Calculated properties

Within r²SCAN, NaCuHfS3 in Cmcm is found to have a V/N of 19.3 Å³ per atom.
Si2B11P in Cmc21 was studied in HSE, where its calculated energy gap equals 3.45 eV.
Within r²SCAN, α-ZnAl2S4 is found to have an incompressibility of 95 GPa.
TlYNbO2 in P1 was studied in r²SCAN, where its formation enthalpy equals -2.26 eV atom⁻¹.
RuPtP4 in P21 was studied in r²SCAN+rVV10, where its magnetic moment equals 0.00 μB per atom.
Within r²SCAN, Ba4Gd3Y5O15 in Pm is found to have a density ρ of 6.37 g/cm^3, an E_hull (compound itself excluded from the hull) of 45 meV per atom and a cohesive energy Ec of 6.51 eV atom⁻¹.
Within r²SCAN, CrCoIrPdPtZn3 in P4mm is found to have a V/N of 13.4 Å³ per atom.
Within r²SCAN, Li3Y2InF12 in I41/a is found to have a calculated energy gap of 6.70 eV.
NH4CuF3 in Fdd2 was studied in r²SCAN+U, where its magnetic moment equals 0.00 μB per atom.
Within HSE, B2N2Se in P2 is found to have a calculated smallest direct gap of 2.45 eV.
Within r²SCAN, ScVN2 in P63/mmc is found to have a density ρ of 5.31 g/cm^3, an E_hull (compound itself excluded from the hull) of 70 meV per atom and a cohesive energy Ec of 6.27 eV atom⁻¹.
Within r²SCAN+rVV10, Rb2HgP in R-3m is found to have a modulus of rigidity of 7 GPa and a tensile modulus of 20 GPa.
Within r²SCAN, Cs3AgTe in P4/nmm is found to have a V/N of 53.8 Å³ per atom.
Cu3Ti2Ru2O12 in Pn-3 was studied in r²SCAN+U, where its formation enthalpy equals -1.73 eV atom⁻¹.
Ba3BiO6 in P21/c was studied in r²SCAN, where its V/N equals 18.4 Å³ per atom.
CuAuGe in Pnma was studied in r²SCAN, where its V/N equals 16.5 Å³ per atom.